DFT (r2SCAN) run on Ba3MoO6 in No. 14 finished: total magnetic moment per atom = 0.00 μB per atom
r²SCAN+U run on BaSm2CoO5 in No. 71 (remark: 4f moments left out) finished: total magnetic moment per atom = 0.00 μB per atom
DFT (r2SCAN) run on Ba3TiS5 in No. 140 finished: total magnetic moment per atom = 0.00 μB per atom
DFT (r2SCAN) run on Cd2AsI in I-42d finished: total magnetic moment per atom = 0.00 μB per atom
DFT (r2SCAN) run on thiospinel ZnCo2S4 finished: total magnetic moment per atom = 0.00 μB per atom
rev-vdW-DF2 run on YPtAs in No. 194 finished: total magnetic moment per atom = 0.00 μB per atom
DFT (r2SCAN) run on Ag4Bi2O5 in No. 52 finished: total magnetic moment per atom = 0.00 μB per atom
DFT (r2SCAN) run on Ga2Se5 in No. 12 finished: total magnetic moment per atom = 0.00 μB per atom
r²SCAN+U run on TiVO4 in No. 13 finished: total magnetic moment per atom = 0.17 μB per atom
DFT (r2SCAN) run on Pd6Ag3Ge in No. 12 finished: total magnetic moment per atom = 0.00 μB per atom
DFT (r2SCAN) run on Ca2GaGe in No. 38 finished: total magnetic moment per atom = 0.00 μB per atom
r²SCAN+rVV10 run on TiSn9O20 in No. 12 finished: total magnetic moment per atom = 0.00 μB per atom
hybrid DFT (HSE06) run on CdZn2S3 in No. 44 finished: total magnetic moment per atom = 0.00 μB per atom
r²SCAN+rVV10 run on Hg2ZnSe3 in No. 9 finished: total magnetic moment per atom = 0.00 μB per atom
r²SCAN+rVV10 run on Tb2MgNi2 in No. 127 (remark: 4f moments left out) finished: total magnetic moment per atom = 0.00 μB per atom
DFT (r2SCAN) run on PdTiF6 in R-3 finished: total magnetic moment per atom = 0.00 μB per atom
DFT (r2SCAN) run on BaRh2Ga2 in No. 139 finished: total magnetic moment per atom = 0.00 μB per atom
hybrid DFT (HSE06) run on YTa7O19 in No. 188 finished: total magnetic moment per atom = 0.00 μB per atom
r²SCAN+rVV10 run on Pm6ZnSe4 in Cmcm (remark: 4f moments left out; the magnetic order is undecided) finished: total magnetic moment per atom = 0.07 μB per atom
r²SCAN+rVV10 run on Na2Ge2S5 in No. 63 finished: total magnetic moment per atom = 0.00 μB per atom
r²SCAN+rVV10 run on ordered MgTe0.5S0.5 in No. 122 finished: total magnetic moment per atom = 0.00 μB per atom
r²SCAN+rVV10 run on SrZnBiH in No. 129 finished: total magnetic moment per atom = 0.00 μB per atom
DFT (r2SCAN) run on Y2Hf3N4 in P-3m1 finished: total magnetic moment per atom = 0.00 μB per atom
hybrid DFT (HSE06) run on Zn2GeS4 in No. 121 finished: total magnetic moment per atom = 0.00 μB per atom